Calculated properties

- dehydrated amorphous SiO2 with strained, exposed Si sites and 1.4 free OH/nm², C atom (bonded to 3 H and Si; one of 3 alike) of intact adsorbed SiMe3(OMe), θ = 0.69 nm⁻²: HSE06 ΔSCF on r2SCAN+rVV10 geometries (remark: not checked against measurements; one small patch, and a learned potential made the glass; the surface is metastable, as it has a lower form) core-level C 1s binding-energy shift (relative to C bonded to 3 H and Si in gaseous SiMe3(OMe)) 0.91 eV
- adsorbate-free Mo (110) facet, C atom (in C5H15N2Si; bonded to 3 H and N; C-N 1.47 Å; one of 2 alike) of reacted SiMe2(NMe2)2 (split into C5H15N2Si (on Mo) and CH3 (on Mo)), θ = 0.89 nm⁻²: RPBE ΔSCF on r2SCAN+rVV10 geometries (remark: not checked against measurements; other products may be lower) C 1s core-level shift relative to C bonded to 3 H and N in gas-phase SiMe2(NMe2)2 after adding the work function of the adsorbate-free surface -0.86 eV
- hydroxylated α-Al2O3(0001) termination with 15.3 μ-OH/nm², C atom (in C4H10AlO; bonded to 3 H and Al) of the adsorbed product of the step O-H* + AlMe2(OiPr) → O-AlMe(OiPr)* + CH4, θ = 0.73 nm⁻²: r2SCAN ΔSCF on r2SCAN+rVV10 geometries (remark: not checked against measurements; the product may have lower forms) C 1s CLS (reference: C bonded to 3 H and Al in AlMe2(OiPr) gas) -2.09 eV, initial-state part of the C 1s shift (relative to C bonded to 3 H and Al in gaseous AlMe2(OiPr)) -1.23 eV, final-state (screening) part of the C 1s shift (relative to C bonded to 3 H and Al in gaseous AlMe2(OiPr)) -0.86 eV
- OH-terminated m-HfO2(001) (7.6 bridging OH nm⁻²), C atom (in C8H25HfN4; bonded to 3 H and N; C-N 1.45 Å; one of 6 alike) of reacted Hf(NMe2)4 (turned into C8H25HfN4 (with H from the slab, on Hf and O)), θ = 0.95 nm⁻²: PBEsol ΔSCF on r2SCAN+rVV10 geometries (remark: not checked against measurements; other products may be lower) shift of the carbon 1s binding energy from that of carbon bonded to 3 H and one N in tetrakis(dimethylamino)hafnium vapour 0.02 eV
- Ru(0001), with a quarter layer of O in hcp hollows (2×2), C atom (bonded to 2 H, C and Al; one of 3 alike) of intact adsorbed AlEt3, coverage 0.99 per nm²: r2SCAN ΔSCF on r2SCAN+rVV10 geometries (remark: not checked against measurements) core-level C 1s binding-energy shift (relative to C bonded to 2 H, C and Al in gaseous AlEt3, after adding the adsorbate-free surface's work function) -1.31 eV, initial-state part of the C 1s shift (relative to C bonded to 2 H, C and Al in gaseous AlEt3, after adding the adsorbate-free surface's work function) 0.55 eV, final-state (screening) part of the C 1s shift (relative to C bonded to 2 H, C and Al in gaseous AlEt3, after adding the adsorbate-free surface's work function) -1.86 eV
- bare W(110), C atom (in CO; bonded to O, and to 4 W of the surface) of reacted tricarbonyl(1,3-cyclohexadiene)ruthenium (split into C8H8O2Ru (on W) and CO (on W)), coverage 0.88 per nm²: RPBE ΔSCF on r2SCAN+rVV10 geometries (remark: not checked against measurements; other products may be lower) core-level C 1s binding-energy shift (relative to C bonded to O and Ru in gaseous Ru(chd)(CO)3, after adding the adsorbate-free surface's work function) -3.29 eV
- bare Si(100) in the p(2×2) buckled-dimer reconstruction, C atom (bonded to O and Mo; C-O 1.14 Å, C-Mo 2.11 Å; one of 2 alike) of intact adsorbed Mo(CO)6, θ = 0.85 nm⁻²: PBEsol ΔSCF on r2SCAN+rVV10 geometries (remark: not checked against measurements; at best metastable, as a reacted form is lower; less sure, as electrons probably drifted into a level that the hole pulls down) core-level C 1s binding-energy shift (relative to C bonded to O and Mo in gaseous hexacarbonylmolybdenum) -1.09 eV